Relaxed structures from a DFT study of Au on In's site in In3AlAs4 (P-43m)

They can include metastable forms and reference structures, such as a clean host or a free molecule. Learned potentials proposed many of the starting structures, and made any amorphous part.

A periodic cell (Al12As48AuIn35, charge -1, atomic moments summing to 0.6 μB), relaxed in r2SCAN+rVV10:
96
Lattice="5.9727 11.9455 5.9727 5.9727 5.9727 -11.9455 -5.9727 11.9455 -5.9727" pbc="T T T"
As 1.295 19.357 -16.478
In 2.92 17.955 -14.977
In 0.005 14.94 -14.935
As 1.436 16.488 -13.37
As 4.49 19.357 -13.383
As 4.513 25.298 -13.383
In 2.987 14.928 -11.952
Al 5.936 17.935 -11.956
In 2.909 20.943 -11.983
In 3.067 9 -11.908
Al 0.016 11.943 -11.944
In -2.979 14.934 -11.944
Al 0.002 17.894 -11.924
Al 5.961 23.893 -11.948
As 4.685 10.503 -10.502
As 1.45 13.358 -10.507
As 7.392 13.382 -10.521
As -1.419 16.464 -10.495
As 4.533 16.495 -10.513
As 1.429 19.341 -10.507
As 7.382 19.353 -10.527
As 4.528 22.458 -10.531
In 0.039 8.962 -8.957
Au 5.983 8.958 -8.966
In -2.977 11.941 -8.96
In 3.064 11.907 -8.997
In 5.967 14.935 -8.956
In 8.948 17.931 -8.966
In 5.969 20.917 -8.955
In 2.992 23.897 -8.956
In 3.074 6.018 -8.927
In 8.871 11.903 -8.924
In 0.004 14.902 -8.941
In 2.984 17.926 -8.943
As 4.691 7.421 -7.419
As 1.48 10.515 -7.406
As 7.256 10.5 -7.41
As -1.441 13.367 -7.378
As 4.54 13.383 -7.391
As 1.414 16.492 -7.391
As 7.402 16.495 -7.399
As 4.555 19.349 -7.385
As 1.427 22.462 -7.401
As 7.422 22.457 -7.391
As 4.557 25.319 -7.398
Al 0.017 5.979 -5.969
In 3.068 8.928 -6.019
In -2.976 8.96 -5.981
Al 0.02 11.934 -5.988
In 2.985 14.942 -5.969
In 8.958 14.93 -5.968
Al -0.037 17.902 -5.963
Al 6.004 17.936 -5.953
In 2.983 20.905 -5.965
Al 5.975 11.97 -5.943
In -3.06 14.891 -5.937
As 1.452 7.419 -4.562
As -1.436 10.542 -4.556
As 10.522 16.486 -4.557
As 1.415 19.331 -4.554
As 4.537 10.528 -4.534
As 1.42 13.384 -4.542
As 7.4 13.397 -4.517
As -1.486 16.483 -4.538
As 4.553 16.505 -4.542
As 7.458 19.358 -4.535
As 4.559 22.456 -4.542
In 0.003 2.986 -2.983
In -2.987 5.979 -2.99
In 2.986 5.969 -2.995
In 0.006 8.981 -3.018
In 5.966 8.957 -2.99
In 2.977 11.954 -2.983
In -0.036 14.933 -2.99
In 5.984 14.964 -2.964
In 2.985 17.924 -2.982
In -0.023 20.88 -2.997
As -1.423 7.426 -1.459
As 1.429 22.431 -1.46
As 1.432 4.55 -1.434
As 4.532 7.405 -1.426
As 1.41 10.533 -1.425
As 4.545 13.384 -1.427
As 1.415 16.488 -1.435
As 7.434 16.52 -1.426
As 4.56 19.35 -1.434
Al -0.007 5.995 -0.027
In 2.972 8.967 0
Al 5.974 11.949 0.001
In 2.981 14.94 0
Al 0.011 23.864 -0.03
As 4.538 10.523 1.424
As 7.406 13.373 1.428
As 4.551 16.494 1.425
As 1.427 19.349 1.419
As 4.543 13.367 4.536

A periodic cell (Al6As24AuIn17, charge +1, net moment 1 μB), relaxed in HSE06 with forces of up to 0.11 eV/Å left:
48
Lattice="-5.9727 -5.9727 5.9727 -5.9727 5.9727 5.9727 -5.9727 0 -11.9455" pbc="T T T"
In -8.853 0.035 -9
As -7.249 1.478 -7.445
In -9.042 -2.983 -5.977
Al -11.865 0.035 -6.005
In -8.87 2.986 -5.986
Al -5.951 -0.02 -5.934
As -10.684 -4.552 -4.577
As -10.476 1.456 -4.55
As -13.196 -1.472 -4.516
As -7.465 -1.431 -4.543
As -4.566 1.442 -4.513
Au -11.781 -2.983 -2.984
In -6.006 -2.968 -2.965
In -14.857 -0.048 -2.995
In -9.027 -0.034 -2.963
In -2.989 -0.001 -2.998
In -11.95 2.987 -2.986
In -5.996 2.99 -2.941
As -16.433 -1.473 -1.454
As -10.724 -1.395 -1.39
As -4.549 -1.422 -1.432
As -7.433 1.396 -1.415
As -13.41 1.457 -1.412
As -10.529 4.523 -1.401
In -9.031 -2.974 -0.016
Al -5.966 -0.004 0.003
In -8.952 2.974 0.02
Al -12.018 0.087 0.089
As -7.427 -1.422 1.408
As -4.512 1.425 1.419
As -7.394 4.536 1.436
As -13.4 -1.394 1.493
As -10.521 1.457 1.474
In -5.952 -2.98 2.938
In -15.034 0.033 2.997
In -8.966 -0.009 2.999
In -5.95 2.965 2.968
As -7.377 -4.544 4.5
As -4.509 -1.386 4.482
As -13.422 1.442 4.544
As -7.394 1.416 4.546
As -10.495 -1.439 4.585
Al -5.984 5.905 5.884
In -8.878 -3.005 5.993
Al -11.962 0.003 5.974
In -8.981 2.964 5.953
As -10.485 1.387 7.401
As -7.391 4.512 7.358

A periodic cell (Al6As24AuIn17, charge -1, net moment 1 μB), relaxed in HSE06:
48
Lattice="-5.9727 -5.9727 5.9727 -5.9727 5.9727 5.9727 -5.9727 0 -11.9455" pbc="T T T"
In -8.861 0.025 -8.935
As -7.257 1.442 -7.417
In -8.866 2.948 -6.002
In -9.049 -3.024 -5.945
Al -6.011 -0.041 -5.924
As -10.488 1.452 -4.557
As -10.654 -4.533 -4.526
As -7.472 -1.459 -4.511
As -13.216 -1.429 -4.54
As -4.561 1.42 -4.525
Au -11.943 -2.982 -2.99
In -6.016 -2.985 -2.955
In -14.845 -0.035 -3.031
In -2.983 0.003 -2.986
In -11.943 2.979 -2.986
In -5.981 2.994 -2.967
In -9.042 -0.036 -2.943
As -16.415 -1.459 -1.461
As -10.674 -1.431 -1.433
As -4.55 -1.426 -1.427
As -7.415 1.41 -1.426
As -13.398 1.453 -1.414
As -10.53 4.532 -1.399
In -9.05 -2.955 -0.035
Al -11.969 0.039 0.037
Al -5.96 0.011 0.014
In -8.956 2.976 0.006
As -7.419 -1.435 1.41
As -4.479 1.426 1.422
As -7.393 4.543 1.427
As -13.39 -1.407 1.464
As -10.526 1.455 1.464
In -5.956 -2.977 2.967
In -15.023 0.023 2.961
In -8.957 0.001 2.986
In -5.923 2.988 2.953
As -7.376 -4.553 4.526
As -4.524 -1.403 4.513
As -13.433 1.427 4.55
As -7.388 1.456 4.507
As -10.497 -1.432 4.565
Al -5.949 0.041 5.938
In -8.863 -2.955 6.004
Al -11.956 0.012 5.963
In -8.961 2.977 5.963
As -10.499 1.412 7.399
As -7.385 4.529 7.374
Al -11.902 -0.043 11.9

A periodic cell (Al6As24AuIn17, charge +2, net moment 2 μB), relaxed in HSE06:
48
Lattice="-5.9727 -5.9727 5.9727 -5.9727 5.9727 5.9727 -5.9727 0 -11.9455" pbc="T T T"
In -8.883 0.036 -9.006
As -7.279 1.462 -7.405
In -9.012 -2.957 -5.981
Al -11.86 0.06 -6.021
In -8.905 3.016 -5.966
Al -5.926 -0.025 -5.919
As -10.646 -4.506 -4.532
As -13.215 -1.439 -4.539
As -7.441 -1.432 -4.54
As -10.481 1.459 -4.543
As -4.562 1.455 -4.502
Au -11.945 -2.98 -2.982
In -5.984 -2.982 -2.981
In -14.891 -0.021 -2.983
In -8.999 -0.021 -2.987
In -2.987 0 -2.988
In -11.944 2.998 -2.986
In -5.992 2.997 -2.935
As -16.454 -1.429 -1.427
As -10.683 -1.439 -1.427
As -4.548 -1.423 -1.439
As -7.435 1.403 -1.42
As -13.409 1.463 -1.427
As -10.52 4.525 -1.402
In -9.004 -3.008 -0.009
Al -5.968 0.001 -0.005
In -8.943 2.979 0.02
Al -12.035 0.063 0.054
As -7.428 -1.423 1.399
As -10.515 1.433 1.437
As -4.53 1.439 1.429
As -7.398 4.545 1.443
As -13.405 -1.39 1.49
In -5.948 -2.979 2.934
In -15.009 0.037 3.036
In -8.959 -0.005 2.986
In -5.959 2.991 2.982
As -7.384 -4.517 4.503
As -4.517 -1.392 4.489
As -13.388 1.441 4.546
As -7.399 1.431 4.536
As -10.493 -1.419 4.574
In -8.976 2.977 5.948
Al -6.023 5.949 5.923
In -8.916 -3.008 5.979
Al -11.955 0 5.983
As -10.483 1.401 7.391
As -7.4 4.522 7.378

A periodic cell (Al6As24AuIn17, charge +3, net moment 1 μB), relaxed in HSE06:
48
Lattice="-5.9727 -5.9727 5.9727 -5.9727 5.9727 5.9727 -5.9727 0 -11.9455" pbc="T T T"
As -7.301 1.458 -7.462
In -9.018 -2.948 -5.968
Al -11.857 0.044 -5.996
Al -5.896 -0.012 -5.955
In -8.9 3.023 -5.984
As -7.432 -1.408 -4.563
As -10.657 -4.532 -4.505
As -13.242 -1.46 -4.489
As -10.478 1.462 -4.543
As -4.556 1.47 -4.52
Au -11.887 -2.976 -2.968
In -5.979 -2.963 -2.991
In -14.918 0 -2.968
In -8.961 0.008 -2.998
In -2.987 0.008 -2.994
In -11.949 2.995 -2.981
In -5.985 2.992 -2.938
As -16.466 -1.433 -1.423
As -10.696 -1.407 -1.44
As -4.544 -1.412 -1.445
As -7.427 1.412 -1.408
As -13.422 1.472 -1.418
As -10.508 4.515 -1.413
In -8.987 -3.005 -0.025
Al -5.97 -0.003 -0.01
In -8.935 2.982 0.039
Al -12.038 0.089 0.061
As -7.435 -1.411 1.396
As -10.512 1.44 1.447
As -4.553 1.43 1.434
As -13.386 -1.403 1.476
As -7.392 4.553 1.453
In -5.966 -2.984 2.921
In -2.939 0.005 2.91
In -14.975 0.016 3.041
In -8.97 -0.014 2.994
In -5.97 2.984 2.994
As -7.382 -4.513 4.511
As -4.534 -1.403 4.5
As -13.372 1.444 4.535
As -10.492 -1.43 4.588
As -7.4 1.408 4.553
In -8.984 2.972 5.932
Al -6.035 5.936 5.925
In -8.925 -3.028 5.994
Al -11.954 0.002 5.985
As -10.487 1.406 7.387
As -7.405 4.506 7.374

A periodic cell (Al6As24AuIn17, net moment 2 μB), relaxed in HSE06 with forces of up to 0.14 eV/Å left:
48
Lattice="-5.9727 -5.9727 5.9727 -5.9727 5.9727 5.9727 -5.9727 0 -11.9455" pbc="T T T"
In -8.878 0.055 -8.978
As -10.471 -1.395 -7.44
As -7.315 1.524 -7.435
As -10.489 4.516 -7.415
In -8.985 -3.003 -5.992
Al -11.905 -0.018 -5.972
Al -5.972 0.023 -5.962
In -8.932 2.974 -5.963
As -10.616 -4.507 -4.583
As -7.439 -1.421 -4.555
As -13.269 -1.519 -4.514
As -10.505 1.425 -4.532
As -4.553 1.439 -4.518
Au -11.81 -2.997 -2.983
In -5.994 -2.965 -2.978
In -14.869 -0.062 -2.998
In -9.024 -0.061 -2.957
In -2.986 -0.006 -2.995
In -11.946 2.991 -2.986
In -6.001 2.989 -2.966
As -10.645 -1.453 -1.386
As -4.542 -1.427 -1.424
As -13.376 1.429 -1.432
As -7.433 1.4 -1.43
As -10.53 4.554 -1.419
In -8.992 -2.97 0.004
Al -5.972 0 0.002
In -8.963 2.985 -0.003
Al -11.978 0.028 0.053
As -7.406 -1.423 1.43
As -4.527 1.428 1.416
As -7.397 4.532 1.428
As -13.41 -1.404 1.472
As -10.521 1.45 1.453
In -5.943 -2.977 2.964
In -8.964 0.001 2.996
In -15.011 0.055 2.974
In -5.959 2.968 2.979
As -7.389 -4.54 4.506
As -13.405 1.444 4.543
As -10.514 -1.435 4.559
As -7.392 1.411 4.558
In -8.921 -2.994 5.97
Al -11.956 0.008 5.97
In -8.962 2.976 5.974
As -10.485 1.396 7.41
As -7.387 4.542 7.379
Al -11.94 -0.018 11.89

A periodic cell (Al6As24AuIn17), relaxed in HSE06 with forces of up to 0.17 eV/Å left:
48
Lattice="-5.9727 -5.9727 5.9727 -5.9727 5.9727 5.9727 -5.9727 0 -11.9455" pbc="T T T"
In -8.842 0.04 -8.957
As -7.208 1.438 -7.408
In -9.063 -2.999 -5.955
In -8.847 2.971 -6.002
Al -5.986 -0.056 -5.903
As -10.696 -4.561 -4.565
As -13.16 -1.421 -4.552
As -10.47 1.465 -4.567
As -7.482 -1.465 -4.507
As -4.569 1.426 -4.512
Au -11.843 -2.987 -2.989
In -6.01 -2.986 -2.952
In -14.832 -0.049 -3.015
In -9.055 -0.039 -2.957
In -2.99 0.001 -2.989
In -11.942 2.983 -2.99
In -5.988 2.992 -2.948
As -16.414 -1.47 -1.467
As -10.726 -1.399 -1.4
As -4.55 -1.428 -1.429
As -7.429 1.395 -1.427
As -13.415 1.466 -1.413
As -10.531 4.52 -1.396
In -9.06 -2.966 -0.026
Al -5.96 0.006 0.012
In -8.951 2.972 0.005
Al -12.012 0.079 0.075
As -7.425 -1.439 1.406
As -4.48 1.434 1.425
As -7.402 4.539 1.431
As -13.401 -1.397 1.489
As -10.518 1.459 1.47
In -5.945 -2.98 2.954
In -15.045 0.03 2.984
In -8.958 -0.008 2.988
In -5.938 2.982 2.951
As -7.379 -4.546 4.508
As -4.514 -1.39 4.491
As -13.44 1.437 4.547
As -7.399 1.455 4.509
As -10.491 -1.433 4.574
Al -5.916 0.068 5.913
Al -5.974 5.901 5.892
In -8.854 -2.97 6.003
Al -11.964 0.005 5.967
In -8.976 2.968 5.964
As -10.488 1.39 7.402
As -7.396 4.515 7.37

A periodic cell (Al6As24AuIn17, charge +1, net moment 3 μB), relaxed in HSE06:
48
Lattice="-5.9727 -5.9727 5.9727 -5.9727 5.9727 5.9727 -5.9727 0 -11.9455" pbc="T T T"
As -7.359 1.469 -7.436
In -8.969 -2.97 -5.976
Al -11.9 0.003 -5.976
Al -5.939 0.012 -5.97
In -8.943 3.002 -5.973
As -7.405 -1.419 -4.557
As -10.562 -4.496 -4.506
As -13.312 -1.473 -4.518
As -10.496 1.436 -4.54
As -4.546 1.446 -4.522
Au -11.944 -2.981 -2.981
In -14.915 -0.019 -2.976
In -8.967 -0.018 -2.997
In -2.986 -0.005 -2.987
In -11.941 2.991 -2.988
In -5.982 2.991 -2.964
As -10.573 -1.468 -1.453
As -16.483 -1.415 -1.411
As -4.541 -1.434 -1.436
As -13.388 1.44 -1.433
As -7.42 1.415 -1.43
As -10.514 4.533 -1.419
In -8.965 -3.013 -0.006
Al -11.987 0.006 0.005
Al -5.973 -0.003 -0.007
Al -0.035 0.013 0
In -8.952 2.977 0.01
As -7.413 -1.432 1.414
As -10.512 1.414 1.423
As -4.55 1.433 1.431
As -7.401 4.537 1.44
As -13.394 -1.412 1.455
In -5.955 -2.985 2.961
In -14.96 0.02 3.021
In -8.956 -0.01 2.986
In -2.956 0.017 2.951
In -11.943 2.987 2.974
In -5.968 2.988 2.998
As -7.396 -4.526 4.52
As -4.521 -1.415 4.52
As -13.363 1.432 4.542
As -7.397 1.413 4.549
As -10.503 -1.43 4.559
In -8.948 -3.011 5.976
Al -11.944 -0.005 5.983
In -8.961 2.975 5.959
As -10.491 1.412 7.402
As -7.402 4.53 7.392

A periodic cell (Al6As24AuIn17, charge +1, net moment 1 μB), relaxed in DD-RSH-CAM:
48
Lattice="-5.9727 -5.9727 5.9727 -5.9727 5.9727 5.9727 -5.9727 0 -11.9455" pbc="T T T"
In -8.857 0.039 -9.004
As -7.252 1.474 -7.435
In -9.039 -2.987 -5.973
Al -11.855 0.038 -6.007
In -8.875 2.991 -5.986
Al -5.944 -0.021 -5.933
As -10.694 -4.556 -4.588
As -13.194 -1.467 -4.527
As -7.463 -1.427 -4.546
As -4.566 1.444 -4.514
As -10.473 1.456 -4.548
Au -11.772 -2.983 -2.984
In -6.009 -2.967 -2.965
In -14.855 -0.048 -2.992
In -9.03 -0.041 -2.961
In -2.99 -0.002 -2.997
In -11.949 2.987 -2.987
In -5.996 2.989 -2.939
As -16.437 -1.471 -1.457
As -10.735 -1.389 -1.379
As -4.55 -1.424 -1.431
As -7.434 1.391 -1.416
As -13.406 1.457 -1.412
As -10.527 4.527 -1.405
In -9.034 -2.972 -0.02
Al -5.968 -0.007 0
In -8.952 2.975 0.017
Al -12.02 0.093 0.097
As -7.427 -1.424 1.406
As -4.517 1.422 1.414
As -7.394 4.535 1.437
As -13.399 -1.395 1.492
As -10.519 1.46 1.477
In -5.95 -2.979 2.937
In -15.035 0.04 2.993
In -8.965 -0.011 2.999
In -5.952 2.962 2.967
As -7.375 -4.543 4.499
As -4.504 -1.388 4.485
As -13.421 1.44 4.546
As -7.393 1.413 4.549
As -10.495 -1.438 4.588
Al -5.988 5.902 5.88
In -8.879 -3.009 5.991
Al -11.963 0.001 5.975
In -8.979 2.964 5.956
As -10.484 1.382 7.401
As -7.39 4.515 7.36

A periodic cell (Al6As24AuIn17), relaxed in DD-RSH-CAM:
48
Lattice="-5.9727 -5.9727 5.9727 -5.9727 5.9727 5.9727 -5.9727 0 -11.9455" pbc="T T T"
In -8.828 0.029 -8.964
As -7.204 1.423 -7.395
In -9.079 -3 -5.951
In -8.834 2.971 -5.996
Al -5.982 -0.069 -5.888
As -13.153 -1.404 -4.562
As -10.469 1.468 -4.567
As -10.707 -4.548 -4.546
As -7.488 -1.467 -4.505
As -4.567 1.424 -4.509
Au -11.946 -2.983 -2.989
In -6.017 -2.992 -2.952
In -14.828 -0.038 -3.024
In -2.982 0.002 -2.987
In -11.942 2.981 -2.985
In -9.061 -0.04 -2.95
In -5.986 2.993 -2.944
As -16.399 -1.468 -1.466
As -10.741 -1.408 -1.413
As -4.553 -1.426 -1.433
As -7.426 1.392 -1.422
As -13.418 1.469 -1.404
As -10.53 4.514 -1.383
In -9.072 -2.965 -0.037
Al -5.956 0.005 0.01
In -8.942 2.967 0.016
Al -12.014 0.077 0.074
As -7.428 -1.437 1.395
As -4.471 1.43 1.422
As -7.391 4.541 1.432
As -13.4 -1.388 1.497
As -10.521 1.454 1.469
In -5.949 -2.979 2.944
In -15.057 0.029 2.991
In -8.956 -0.008 2.987
In -5.922 2.983 2.95
As -7.368 -4.549 4.509
As -4.516 -1.386 4.482
As -7.392 1.456 4.503
As -10.488 -1.432 4.578
As -13.441 1.431 4.552
Al -5.906 0.079 5.902
Al -5.955 5.903 5.892
In -8.843 -2.968 6.004
Al -11.962 0.005 5.967
In -8.975 2.971 5.952
As -10.488 1.394 7.392
As -7.383 4.511 7.357

A periodic cell (Al6As24AuIn17, charge -1, net moment 1 μB), relaxed in DD-RSH-CAM with forces of up to 0.10 eV/Å left:
48
Lattice="-5.9727 -5.9727 5.9727 -5.9727 5.9727 5.9727 -5.9727 0 -11.9455" pbc="T T T"
In -8.861 0.025 -8.935
As -7.257 1.442 -7.417
In -8.866 2.948 -6.002
In -9.049 -3.024 -5.945
Al -6.011 -0.041 -5.924
As -10.488 1.452 -4.557
As -10.654 -4.533 -4.526
As -7.472 -1.459 -4.511
As -13.216 -1.429 -4.54
As -4.561 1.42 -4.525
Au -11.943 -2.982 -2.99
In -6.016 -2.985 -2.955
In -14.845 -0.035 -3.031
In -2.983 0.003 -2.986
In -11.943 2.979 -2.986
In -5.981 2.994 -2.967
In -9.042 -0.036 -2.943
As -16.415 -1.459 -1.461
As -10.674 -1.431 -1.433
As -4.55 -1.426 -1.427
As -7.415 1.41 -1.426
As -13.398 1.453 -1.414
As -10.53 4.532 -1.399
In -9.05 -2.955 -0.035
Al -11.969 0.039 0.037
Al -5.96 0.011 0.014
In -8.956 2.976 0.006
As -7.419 -1.435 1.41
As -4.479 1.426 1.422
As -7.393 4.543 1.427
As -13.39 -1.407 1.464
As -10.526 1.455 1.464
In -5.956 -2.977 2.967
In -15.023 0.023 2.961
In -8.957 0.001 2.986
In -5.923 2.988 2.953
As -7.376 -4.553 4.526
As -4.524 -1.403 4.513
As -13.433 1.427 4.55
As -7.388 1.456 4.507
As -10.497 -1.432 4.565
Al -5.949 0.041 5.938
In -8.863 -2.955 6.004
Al -11.956 0.012 5.963
In -8.961 2.977 5.963
As -10.499 1.412 7.399
As -7.385 4.529 7.374
Al -11.902 -0.043 11.9

A periodic cell (Al6As24AuIn17, charge -2), relaxed in DD-RSH-CAM:
48
Lattice="-5.9727 -5.9727 5.9727 -5.9727 5.9727 5.9727 -5.9727 0 -11.9455" pbc="T T T"
As -7.386 -1.414 -10.513
In -8.898 0.023 -8.885
As -10.504 -1.418 -7.375
As -7.295 1.473 -7.448
Al -6.031 0.002 -5.967
In -8.896 2.921 -6.008
In -9.003 -3.049 -5.927
As -10.598 -4.505 -4.488
As -13.286 -1.455 -4.506
As -7.435 -1.441 -4.518
As -10.505 1.437 -4.539
As -4.541 1.422 -4.549
In -5.998 -2.968 -2.953
Au -11.91 -2.941 -2.973
In -14.867 -0.026 -3.03
In -2.978 0.017 -2.979
In -11.934 2.987 -2.978
In -9.001 -0.022 -2.932
As -16.436 -1.438 -1.438
As -10.575 -1.441 -1.44
As -4.539 -1.413 -1.407
As -13.366 1.437 -1.42
As -7.383 1.442 -1.428
As -10.515 4.563 -1.415
In -9 -2.933 -0.023
Al -17.847 -0.001 0.01
Al -11.909 0.006 -0.001
Al -5.958 0.03 0.029
In -8.957 2.992 -0.002
As -13.367 -1.426 1.419
As -7.391 -1.423 1.441
As -4.487 1.431 1.44
As -7.39 4.556 1.428
As -10.52 1.463 1.463
In -14.971 0.02 2.925
In -11.933 -2.969 2.976
In -5.962 -2.969 3.019
In -8.95 0.019 2.994
In -5.928 3.002 2.974
As -13.412 1.429 4.55
As -7.381 1.462 4.529
As -7.387 -4.551 4.566
As -10.508 -1.42 4.553
In -8.898 -2.93 6.012
Al -11.946 0.029 5.966
Al -5.998 0.003 5.996
In -8.946 2.991 5.99
As -10.518 1.44 7.42

A periodic cell (Al6As24AuIn17, charge +2, net moment 2 μB), relaxed in DD-RSH-CAM:
48
Lattice="-5.9727 -5.9727 5.9727 -5.9727 5.9727 5.9727 -5.9727 0 -11.9455" pbc="T T T"
In -8.88 0.039 -9.003
As -7.275 1.458 -7.401
In -9.015 -2.961 -5.98
Al -11.86 0.06 -6.022
In -8.902 3.012 -5.967
Al -5.928 -0.025 -5.919
As -10.651 -4.51 -4.537
As -13.21 -1.434 -4.545
As -7.44 -1.43 -4.544
As -10.482 1.456 -4.545
As -4.564 1.453 -4.506
Au -11.944 -2.978 -2.982
In -5.985 -2.982 -2.981
In -14.888 -0.025 -2.986
In -9.003 -0.026 -2.984
In -2.987 0.002 -2.988
In -11.943 2.997 -2.986
In -5.992 2.997 -2.935
As -16.455 -1.428 -1.423
As -10.687 -1.434 -1.421
As -4.55 -1.419 -1.436
As -7.433 1.398 -1.419
As -13.408 1.46 -1.425
As -10.523 4.528 -1.4
In -9.007 -3.006 -0.013
Al -5.968 0.001 -0.005
In -8.942 2.979 0.019
Al -12.035 0.064 0.055
As -7.426 -1.421 1.395
As -10.517 1.432 1.435
As -4.532 1.436 1.426
As -7.395 4.549 1.441
As -13.404 -1.387 1.488
In -5.948 -2.979 2.933
In -15.012 0.041 3.032
In -8.959 -0.006 2.986
In -5.957 2.991 2.982
As -7.381 -4.518 4.507
As -4.519 -1.389 4.491
As -13.385 1.438 4.548
As -7.396 1.429 4.539
As -10.496 -1.417 4.578
In -8.977 2.976 5.949
Al -6.022 5.948 5.922
In -8.914 -3.005 5.983
Al -11.956 0 5.982
As -10.485 1.396 7.389
As -7.397 4.525 7.375

A periodic cell (Al6As24AuIn17, charge +4), relaxed in DD-RSH-CAM:
48
Lattice="-5.9727 -5.9727 5.9727 -5.9727 5.9727 5.9727 -5.9727 0 -11.9455" pbc="T T T"
As -7.304 1.507 -7.399
As -10.524 4.552 -7.375
In -8.973 -2.954 -6.02
Al -11.851 0.022 -6.024
Al -5.908 -0.008 -5.93
In -8.963 3.025 -5.933
As -13.235 -1.518 -4.574
As -7.421 -1.429 -4.568
As -10.655 -4.457 -4.546
As -10.5 1.414 -4.525
As -4.578 1.469 -4.495
Au -11.952 -2.973 -2.978
In -5.971 -2.983 -2.993
In -14.917 -0.063 -2.982
In -8.983 -0.06 -2.989
In -2.997 -0.017 -2.991
In -11.949 2.98 -2.99
In -6.034 2.988 -2.933
As -13.402 1.421 -1.451
As -10.681 -1.505 -1.391
As -4.549 -1.424 -1.433
As -7.452 1.373 -1.409
As -10.538 4.534 -1.414
In -8.954 -3.036 0.032
Al -5.97 -0.008 -0.01
Al -0.097 -0.008 -0.047
In -8.952 2.975 0.015
Al -12.056 0.036 0.056
As -7.411 -1.412 1.408
As -10.526 1.415 1.412
As -4.571 1.435 1.426
As -7.409 4.545 1.438
As -13.439 -1.383 1.497
In -5.924 -2.994 2.92
In -2.918 0.064 2.909
In -8.969 -0.014 2.982
In -5.989 2.984 2.993
In -15.022 0.073 3.062
As -7.391 -4.5 4.49
As -4.503 -1.393 4.476
As -13.364 1.439 4.547
As -10.528 -1.409 4.56
As -7.399 1.405 4.562
In -8.99 -3.038 5.933
In -8.981 2.966 5.948
Al -11.969 -0.01 5.982
As -10.478 1.366 7.376
As -7.402 4.525 7.386

A periodic cell (Al6As24AuIn17, charge +3, net moment 1 μB), relaxed in DD-RSH-CAM:
48
Lattice="-5.9727 -5.9727 5.9727 -5.9727 5.9727 5.9727 -5.9727 0 -11.9455" pbc="T T T"
As -7.295 1.451 -7.457
In -9.024 -2.953 -5.964
Al -11.857 0.045 -5.997
Al -5.896 -0.013 -5.954
In -8.895 3.018 -5.987
As -7.431 -1.406 -4.567
As -10.662 -4.538 -4.507
As -13.236 -1.454 -4.495
As -10.479 1.46 -4.546
As -4.559 1.469 -4.524
Au -11.889 -2.975 -2.967
In -5.981 -2.962 -2.991
In -14.915 -0.004 -2.971
In -8.965 0.004 -2.994
In -2.987 0.011 -2.994
In -11.949 2.992 -2.981
In -5.985 2.992 -2.937
As -16.466 -1.431 -1.419
As -10.7 -1.401 -1.434
As -4.546 -1.408 -1.443
As -7.424 1.408 -1.406
As -13.422 1.47 -1.414
As -10.51 4.518 -1.411
In -8.99 -3.001 -0.031
Al -5.97 -0.003 -0.01
In -8.934 2.983 0.039
Al -12.038 0.091 0.062
As -7.433 -1.408 1.391
As -10.514 1.439 1.445
As -4.556 1.427 1.431
As -13.383 -1.4 1.474
As -7.389 4.557 1.451
In -5.965 -2.983 2.92
In -2.936 0.007 2.913
In -14.977 0.018 3.037
In -8.97 -0.016 2.995
In -5.969 2.984 2.994
As -7.379 -4.513 4.515
As -4.536 -1.401 4.503
As -13.37 1.442 4.538
As -10.495 -1.429 4.593
As -7.397 1.406 4.555
In -8.984 2.971 5.932
Al -6.033 5.935 5.924
In -8.922 -3.025 5.999
Al -11.954 0.002 5.984
As -10.49 1.402 7.384
As -7.403 4.508 7.371

A periodic cell (Al6As24AuIn17, net moment 2 μB), relaxed in DD-RSH-CAM:
48
Lattice="-5.9727 -5.9727 5.9727 -5.9727 5.9727 5.9727 -5.9727 0 -11.9455" pbc="T T T"
In -8.881 0.054 -8.982
As -10.467 -1.396 -7.435
As -7.321 1.516 -7.424
As -10.495 4.515 -7.419
In -8.983 -3.005 -5.988
Al -11.9 -0.013 -5.975
Al -5.969 0.021 -5.961
In -8.933 2.983 -5.962
As -10.62 -4.511 -4.591
As -7.44 -1.419 -4.555
As -13.274 -1.509 -4.525
As -10.503 1.425 -4.533
As -4.552 1.439 -4.523
Au -11.804 -2.997 -2.982
In -5.998 -2.964 -2.975
In -14.869 -0.06 -2.992
In -9.026 -0.062 -2.954
In -2.988 -0.006 -2.995
In -11.944 2.992 -2.988
In -5.999 2.987 -2.966
As -10.649 -1.447 -1.377
As -4.543 -1.428 -1.422
As -13.371 1.429 -1.432
As -7.432 1.399 -1.43
As -10.528 4.557 -1.42
In -8.993 -2.967 0.001
Al -5.975 -0.001 0
In -8.966 2.984 -0.004
Al -11.976 0.034 0.056
As -7.402 -1.425 1.43
As -4.529 1.424 1.412
As -7.399 4.533 1.428
As -13.403 -1.403 1.471
As -10.521 1.453 1.459
In -5.94 -2.978 2.967
In -8.963 -0.002 2.995
In -15.011 0.059 2.968
In -5.961 2.964 2.976
As -7.386 -4.543 4.508
As -13.406 1.44 4.545
As -10.515 -1.433 4.561
As -7.392 1.411 4.559
In -8.923 -2.998 5.968
Al -11.957 0.007 5.971
In -8.962 2.974 5.977
As -10.487 1.392 7.411
As -7.384 4.544 7.377
Al -11.938 -0.02 11.889
